First-principles data

When CdI2-type zirconium diselenide is calculated with TASK, the calculated difference between the minimum direct gap and the fundamental gap with the TASK functional is 0.71 eV. When Fe$_8$O$_9$ (space group P$\bar{1}$) is calculated with r²SCAN+U, with PBEsol+U's ε∞, the top of the phonon spectrum at Γ with the LO–TO correction applied is 565 cm^-1 and the greatest of the three principal refractive indices is 2.65. We ran DFT (r2SCAN) on WV$_4$Ti (space group F$\bar{4}$3m) and found that its E$_{form}$ is -0.02 eV atom⁻¹. We ran Meep, on r²SCAN with the gap of HSE06 on lutetium cobaltite perovskite and found that its WGP extinction ratio at 365 nm is 2.7 dB and its wire-grid polarizer transmittance at 365 nm is 92 %.